First-principles data

Within r²SCAN+rVV10, a surface Si atom (bonded to 2 Si and 3 Ti, and to 2 C of the adsorbate; 0.1 Å below the adsorbate-free surface's top heavy atom) beside intact adsorbed CoCp(CO)2 on bare TiSi2 (001) substrate (C54 phase) (coverage 0.64 × 10¹⁴ cm⁻²) (remark: the thin slab distorts; the surface is metastable, as it has a lower form; at best metastable, as a reacted form is lower; a bond of the surface opens) is found to have a min. Si-Si bond distance of 2.48 Å, a longest Si–Si bond length of 2.55 Å, a shortest Si–Ti bond of 2.50 Å, a longest Si–Ti bond of 2.71 Å, a d_min(Si_surf–C_ads) of 1.88 Å and a max. Si-C bond length (substrate-adsorbate) of 2.17 Å.
Within PBEsol ΔSCF on r²SCAN+rVV10 geometries, a Ta atom (in C8H24N4Ta; bonded to 4 N, and to O of the surface) of the adsorbed product of the step O-H* + Ta(NMe2)5 → O-Ta(NMe2)4* + HNMe2 on hydroxylated α-Al2O3(0001) slab carrying 15.3 bridging OH groups per square nanometer of surface (coverage 0.73 × 10¹⁴ cm⁻²) (remark: not checked against measurements; the product may have lower forms; less sure for a transition metal in a compound) is found to have a core-level Ta 4f7/2 binding-energy shift (relative to Ta bonded to 5 N in gaseous Ta(NMe2)5) of -0.45 eV.
an additional iridium atom in the amorphous Al2O3 matrix (q = +3, EF = Eg/2 above the VBM, average of the lowest-energy sites of all cells) was studied in PBEsol on r²SCAN geometries (remark: not checked against measurements; a learned potential made the glass; the glass settled further in some cells), where its solution energy with bulk iridium as the reference state equals 5.75 eV and its solution energy relative to a free Ir atom equals -2.62 eV.
A substitutional lanthanum impurity at the zirconium site (LaZr) in HfZrO4 in Pc (polar orthorhombic phase, Hf and Zr in alternate (001) planes, charge 0, spin 1/2, about C1 symmetry, nucleus: Hf with 7 O at 2.01 to 2.34 Å, 2.08 Å from the atom with the most spin) was studied in r²SCAN on HSE06 geometries (remark: a lower, rearranged state exists), where its spin density integrated over the atom's Voronoi cell equals -0.010 electrons.
Within r²SCAN+rVV10, In adatom on suspended single-layer 1H-MoS2 with a single Re_Mo substitution (transition state for permeation through the layer) is found to have a shortest In-Mo distance of 3.12 Å and a deformation energy of the sheet of 7.44 eV.
A substitutional ruthenium impurity at the beryllium site (RuBe) in wurtzite BeO in P63mc was studied in DD-RSH-CAM (remark: less sure for a partly filled d or f shell; the carriers may be the host's own; a charge may not be stable; the host's gap may be too wide), where its trap level Et − Ev (+3/+2) equals 1.27 eV and its trap depth Ec − Et (+3/+2) equals 10.40 eV.
Within r²SCAN on HSE06 geometries, Al on Si's site next to interstitial O in diamond cubic Si in Fd-3m (charge 0, spin 1/2, about Cs symmetry, nucleus: Si with 4 Si at 2.35 to 2.36 Å, 5.74 Å from the atom with the most spin) (remark: this charge is never the stable one; probably depends on the cell's size; sensitive to the k-mesh) is found to have a spin density integrated over the atom's Voronoi cell of 0.015 electrons.
gaseous Mo(NtBu)2 (name: bis(tert-butylimido)molybdenum) was studied in binary-encounter-Bethe (BEB) theory on Hartree-Fock orbitals with an ωB97M-V threshold (remark: not checked against measurements; Hartree-Fock's electronic state may differ from DFT's; a ground state's spin is unsure), where its total electron-impact ionization cross section at 50 eV equals 27.9 Å², its total electron-impact ionization cross section at 70 eV equals 29.7 Å², its total electron-impact ionization cross section at 100 eV equals 29.0 Å², its total electron-impact ionization cross section at 200 eV equals 23.1 Å², its total electron-impact ionization cross section at 500 eV equals 13.6 Å² and its total electron-impact ionization cross section at 1000 eV equals 8.26 Å².
Within HSE06 + Boltzmann transport with a constant relaxation time, TiPdGe in Pnma (r2SCAN cell and atomic positions, with c > a > b) (remark: the same calculation in r2SCAN missed its lab check on Hall coefficients for a constant mean free path; its Fermi surface is small, so slight doping could change this greatly; this method found a gap on its coarse mesh, which may be false) is found to have an ordinary RH at 295 K (H ∥ a, low-field limit, negative if electron-like) of 125 ×10⁻¹⁰ m³/C, a low-field ordinary Hall constant at 295 K for a field applied along the b direction (positive if hole-like) of 89.8 ×10⁻¹⁰ m³/C, an ordinary Hall coefficient R0 in the low-field limit (T = 295 K, H ∥ c, negative for electrons) of 74.8 ×10⁻¹⁰ m³/C and a directionally averaged low-field Hall coefficient R0 at T = 295 K of 96.6 ×10⁻¹⁰ m³/C.
Within RPBE//rev-vdW-DF2, the decomposition of chemisorbed or physisorbed CH3C(CH)NCHCHN to surface-bound CH3C(C)NCHCHN and H on Al/Ni-terminated NiAl(110) is found to have an ETS − EIS, with the adsorbed reactant as initial state of 1.06 eV.
An In atom (neighbours O at 2.04, 2.05, 2.10, 2.21 and 2.30 Å; nearest metal In at 3.06 Å; 2.0 Å from the defect) at an O vacancy (charge +2; the missing O was bonded to 4 In; nearest metals In at 2.0 Å, In at 2.3 Å, In at 2.4 Å, In at 2.4 Å and Ga at 3.3 Å) in amorphous multicomponent oxide with In, Ga and Zn cations in a mole ratio of 3:1:2 was studied in HSE06 ΔSCF on r²SCAN geometries (remark: not checked against measurements; a learned potential made the glass; includes a lasting rearrangement of the glass; without the cell's charged background, about 0.2 eV higher per unit of positive charge), where its In 3d XPS binding energy shift vs. the mean over In atoms in the defect-free film equals 0.42 eV.
Within r²SCAN on r²SCAN+rVV10 geometries, a surface O atom (bonded to Si, and to Si of the adsorbate; level with the adsorbate-free surface's top heavy atom) beside the adsorbed product of the step O-SiMe2(NMe2)* + O3 → O-SiMe(NMe2)(CH2-OOOH)* (earlier: SiMe2(NMe2)2 binds at O-H and loses NMe2 as HNMe2) on low-cristobalite SiO2 (101) facet terminated by single silanols at 4.9/nm² (coverage 0.61 × 10¹⁴ cm⁻²) (remark: the product may have lower forms) is found to have an O Bader charge (ground state) of -1.63 e and a final-state Bader charge of O, including the core-hole charge of -0.91 e.
Within DFT (r2SCAN), an In atom (bonded to 6 O; 3.71 Å from the defect) at interstitial H (charge -1; as H on metal; nearest metals Zn at 1.7 Å, In at 1.8 Å, Zn at 2.8 Å, In at 2.8 Å and Ga at 2.9 Å) in amorphous InGaZnO4 (remark: such values missed their lab check, which had only other elements; a learned potential made the glass; usually not the lowest form at this charge) is found to have a C_Q (e²qQ/h) of ¹¹⁵In of -321 MHz and an asymmetry ηQ of the quadrupole coupling tensor of 0.67.
Within transition-state theory on r²SCAN+rVV10, the reaction Si-N + H2 → Si-H + H-N of one molecule with one Si-N bond in amorphous Si3N4 (at one 1.66 Å bond picked for a low transition state and for a low product, with the attacked Si bonded to 4 N, and the leaving N to 2 Si at an angle of 113° to the bond) (remark: not checked against measurements; a learned potential made the glass; the attacked bond doesn't fully break; no tunnelling or back reaction) is found to have a common logarithm of the preexponential factor A in s⁻¹ (T = 900 °C, zero-point contribution included) of 13.5.
Within transition-state theory on r²SCAN+rVV10, the reaction [C4H9O3P]H* + HfCl4 → [C4H9O3P]HfCl3* + HCl at a full inhibitor layer of butylphosphonic acid (bound by BuPO3H2 + OH* → PC4H10O3* + H2O; 5.6 per nm²) on Cu native-oxide surrogate, Cu2O(100) with 5.6 bridging OH per square nanometer (10 Pa gas pressure, 1.43 nm² cell) (remark: not checked against measurements; from a constrained structure, not a true saddle; with estimated vibrations) is found to have an Arrhenius Ea of the reaction from the adsorbed state at 250 °C of 4.29 eV, a log10 of the first-order pre-exponential factor for reaction of the adsorbed species in s⁻¹ at 250 °C of 12.5, a decadic logarithm of the rate coefficient in s⁻¹ for reaction out of the adsorbed state at 250 °C of -28.8 and a log10 of the reaction probability at 250 °C of -43.2.
the polar Pca2₁ phase of ZrO2 with 3.12 cat.% In and 3.12 cat.% Nb (fully relaxed, single Zr30InNbO64 SQS) was studied in DFT (r2SCAN) (remark: not checked against measurements), where its bulk modulus (Voigt–Reuss–Hill average) equals 198 GPa and its shear modulus G (VRH) equals 104 GPa.
a Si dangling bond (backed by two O and one Si) with added H near the interface of SiO2 on Si0.75Ge0.25(110) strained to Si (1.4 Å into the a-SiO2 from interface 1) was studied in hybrid DFT (HSE06) (remark: one site in one model; a lower structure may be missing; this method missed its lab check), where its energy gain on capture of a free H atom (positive if bound) without change of the charge state 0 equals 3.80 eV, its energy cost of removing the bound H as a free atom with the Fermi energy at the valence band edge Ev of Si0.75Ge0.25 equals 3.45 eV, its BE w.r.t. free H atom (positive = bound, midgap EF in Si0.75Ge0.25) equals 3.80 eV and its E_bind(H) (isolated-atom reference, exothermic positive, EF = E_CBM of Si0.75Ge0.25) equals 3.80 eV.
the gas-phase dissociative ionization e⁻ + C2H3F → CH2=CF + H⁺ + 2 e⁻ (parent molecule: fluoroethylene) was studied in CCSD(T)//ωB97X-D3(BJ), where its 0 K thermochemical threshold energy equals 18.39 eV.
Within r²SCAN+rVV10, Cr-substituted wurtzite AlN (4.17% cation-site substitution) (zero external stress, random alloy modelled by one Al46Cr2N48 SQS, no domain walls) (remark: not checked against measurements) is found to have an elastic stiffness C11 of 375 GPa, an elastic stiffness C12 of 165 GPa, an elastic stiffness C13 of 114 GPa, an elastic stiffness C33 of 358 GPa and an elastic stiffness C44 of 119 GPa.
polar orthorhombic (Pca21) Hf0.5Zr0.5O2 with Te on 3.12% of the cation sites (stress-free, one quasi-random Zr16Hf15TeO64 cell, uniform polarization reversal through the tetragonal structure) was studied in r²SCAN+rVV10, where its volume per cation at the transition state equals 33.83 Å³ and its calculated energy band gap (at the transition state) equals 3.90 eV.
The band of the As-H stretch of AsH bonded to As and two Ga (4 modes per cell) on GaAs(100)-(2×2), ending in As dimers with one H each (1.3 nm² cell) was studied in DFT-PBEsol (remark: not checked against measurements; rough, from few k-points), where its IR band intensity per simulation cell (sum over both field directions parallel to the surface) equals 48 km/mol.
Within ωB97M-V//ωB97X-D3(BJ), the gas-phase fragmentation of precursor ion Rh(CO)(PH3)⁺ to product ion Rh(PH3)⁺ and neutral CO (remark: not checked against measurements; a ground state's spin is unsure) is found to have a dissociation energy at 0 K of 1.31 eV.
A surface Al atom (bonded to 3 N, and to N of the adsorbate; 0.1 Å below the adsorbate-free surface's top heavy atom) beside intact adsorbed N2 on bare (10-10) face of AlN (coverage 1.08 × 10¹⁴ cm⁻²) was studied in r²SCAN ΔSCF on r²SCAN+rVV10 geometries (remark: its lab check passed, but had no case like this; its calibration, in a metal, may not carry over), where its Al 2p3/2 core-level binding energy (CLBE, from the surface's pre-adsorption vacuum level, aligned to one measured peak) equals 78.39 eV.
An O atom (bonded to 2 In, 1 Ga and 1 Zn at 1.84 to 2.47 Å) in amorphous multicomponent oxide with In, Ga and Zn cations in a mole ratio of 5:1:6 (sample 4, generated by quenching, no defect introduced) was studied in r²SCAN with semicore states (remark: such values missed their lab check; a learned potential made the glass), where its ¹⁷O quadrupole coupling C_Q (eQV_zz/h) equals 3.05 MHz.